Simulation summary

PBEsol predicts that a sheet of FeNiCr2O8 has a density of states within about 0.4 eV of the Fermi level of 0.657 states/eV per atom, a spin polarisation near the Fermi level of 19.11 % and an energy of mixing from NiCrO4 and FeCrO4 as such sheets of -7.039 meV/atom.
SCAN gives ZnFe₇ (#229) (far configuration) a density of states within about 0.4 eV of the Fermi level of 0.675 states/eV per atom, a spin polarisation near the Fermi level of -44.07 %, a net spin moment of the cell of 35.77 μB and a largest spin moment on one atom of 2.629 μB.
AM05 gives YLuZn₁₇ (#160) a density of states within about 0.4 eV of the Fermi level of 0.221 states/eV per atom and an energy of mixing from Y2Zn17 and Lu2Zn17 in the R-3m structure of 0.392 meV/atom.
LDA predicts that a neutral vacant Nb site in HfNbCN (#160) (supercell size: 28 atoms) has a density of states within about 0.4 eV of the Fermi level of 0.261 states/eV per atom.
PBE gives TiMoC (#156) a density of states within about 0.4 eV of the Fermi level of 0.594 states/eV per atom.
LDA predicts that In at the Mo position in NbMoSe₄ (#187) (1 out of 4) has a density of states within about 0.4 eV of the Fermi level of 0.690 states/eV per atom.
revPBE predicts that Mn at the Ni position in rammelsbergite (NiAs₂) (25% Mn doping) has a density of states within about 0.4 eV of the Fermi level of 0.417 states/eV per atom.
PBEsol predicts that a neutral vacant Cr site in FeCr₂S₄ (#227) (supercell size: 28 atoms) has a density of states within about 0.4 eV of the Fermi level of 0.538 states/eV per atom, a spin polarisation near the Fermi level of 59.19 %, a net spin moment of the cell of 2.971 μB and a largest spin moment on one atom of 2.793 μB.
LDA predicts that Ti at the Ta position in WC-type TaC (#187) (1 out of 18) has a density of states within about 0.4 eV of the Fermi level of 0.723 states/eV per atom.
PBE+D3 predicts that the neutral H interstitial in AlCu (#123) (supercell size: 32 atoms) has a density of states within about 0.4 eV of the Fermi level of 0.304 states/eV per atom.
PBE+D3(BJ) gives NbMo3Se8 (Imm2) (remark: doubtful: the average over energy may be far from the value at the Fermi level itself, and can even change the other way) a density of states within about 0.4 eV of the Fermi level of 0.280 states/eV per atom.
optB88-vdW gives Pt3S2Se4 (C2/m) (remark: doubtful) a density of states within about 0.4 eV of the Fermi level of 0.204 states/eV per atom.
rSCAN gives LuNi₂B₂C (#139) (remark: doubtful: the average over energy may be far from the value at the Fermi level itself, and can even change the other way) a density of states within about 0.4 eV of the Fermi level of 0.387 states/eV per atom.
PBEsol predicts that a sheet of WMoTe3Se has a density of states within about 0.4 eV of the Fermi level of 0.247 states/eV per atom and an energy of mixing from WMoTe4 and WMoSe4 as such sheets of -12.84 meV/atom.
PBE gives Cd at the Mg position in Mg₂Ag (#139) (1 out of 18) (remark: doubtful) a density of states within about 0.4 eV of the Fermi level of 0.215 states/eV per atom.
PBE gives a neutral vacant C site (next to 6 Nb) in ordered Ta₀.₅Nb₀.₅C (#166) (supercell size: 32 atoms) a density of states within about 0.4 eV of the Fermi level of 0.342 states/eV per atom.
PBE+D3(BJ) gives TaMoSe₄ (#12) (remark: doubtful) a density of states within about 0.4 eV of the Fermi level of 0.478 states/eV per atom.
PBE gives WMo3N4 (P-3m1) a density of states within about 0.4 eV of the Fermi level of 0.413 states/eV per atom.
LDA predicts that a neutral Ca-on-Hf antisite defect in CaMgHf₂P₄ (#123) (supercell size: 64 atoms) has a density of states within about 0.4 eV of the Fermi level of 0.302 states/eV per atom.
PBEsol predicts that Zr at the Ti position (site 2 of 3) in Ti₃WAl₈ (#38) (1 out of 9) has a density of states within about 0.4 eV of the Fermi level of 0.514 states/eV per atom.
PBEsol gives a neutral Al-on-Ru antisite defect (8-fold site) in Ru₃Rh₂NiAl₆ (#12) (supercell size: 24 atoms) a density of states within about 0.4 eV of the Fermi level of 0.291 states/eV per atom.
PBE+D3(BJ) predicts that Al at the Cu position in SnCuO₂ (#99) (1 out of 8) has a density of states within about 0.4 eV of the Fermi level of 0.265 states/eV per atom.
r2SCAN gives a neutral Ru-on-Sb antisite defect (next to 1 Co, 3 Ru and 6 Si) in RuCoSi₂Sb₂ (#160) (supercell size: 24 atoms) a density of states within about 0.4 eV of the Fermi level of 0.430 states/eV per atom.
PBE+U gives Ca2CrReO6 (Fm-3m) (remark: doubtful) a density of states within about 0.4 eV of the Fermi level of 0.224 states/eV per atom, a spin polarisation near the Fermi level of -93.34 % and a largest spin moment on one atom of 2.670 μB.
PBEsol predicts that a neutral Ca-on-Pd antisite defect (next to 6 Ca and 3 Pb) in CaPdPb (#189) (supercell size: 27 atoms) has a density of states within about 0.4 eV of the Fermi level of 0.481 states/eV per atom.
LDA gives Cl substituting for Se (next to 3 Sc) in ScNbS2Se2 (P3m1) (25% Cl) (remark: doubtful) a density of states within about 0.4 eV of the Fermi level of 0.544 states/eV per atom.
vdW-DF predicts that CaHgBi (#216) has a density of states within about 0.4 eV of the Fermi level of 0.545 states/eV per atom.
PBEsol gives a neutral Nb-on-Sb antisite defect in Nb₆AlSb (#200) (supercell size: 32 atoms) a density of states within about 0.4 eV of the Fermi level of 1.028 states/eV per atom.
PBEsol gives In at the Zn position in VZn₃ (#221) (1 out of 24) a density of states within about 0.4 eV of the Fermi level of 0.488 states/eV per atom.
PBEsol gives Cd at the Mg position in Mg₂Al₅ (#139) (1 out of 10) a density of states within about 0.4 eV of the Fermi level of 0.376 states/eV per atom.
vdW-DF-C09 gives a neutral W-on-Te antisite defect (site 3 of 6) in a sheet of WMo₃Se₂Te₆ (supercell size: 24 atoms) a density of states within about 0.4 eV of the Fermi level of 0.374 states/eV per atom.
PBE predicts that body-centered cubic Ta has a density of states within about 0.4 eV of the Fermi level of 1.316 states/eV per atom.